First-principles data

Task: estimate the r2SCAN result for barium copper vanadium sulfide (Ba2Cu3VS6) [C2/c, monoclinic].
Answer: calculated E_g 0.80 eV

Task: estimate the r2SCAN result for CsAg [Pm-3m].
Answer: calculated E_g 0.00 eV

Q: What does HSE06 give for Ba8Ag7SnTe8F8 [F222, orthorhombic]?
A: The calculated E_g is 0.69 eV.

Q: What does an optimally tuned hybrid with spin-orbit coupling give for cesium calcium hydride (Cs2CaH4) [I4/mmm, tetragonal]?
A: The calculated E_g is 5.64 eV.

Task: estimate the r2SCAN result for famatinite-type InGa3P4.
Answer: calculated E_g 1.78 eV

Task: estimate the HSE06 result for Sr2ScRuO6 [C2/m].
Answer: calculated E_g 2.04 eV

Q: What does DD-r2SCANH with spin-orbit coupling give for spinel ZnGa2O4 [Fd-3m, cubic]?
A: The calculated E_g is 5.62 eV.

Task: estimate the HSEsol result for CuNi7S16 [P-1].
Answer: calculated E_g 0.53 eV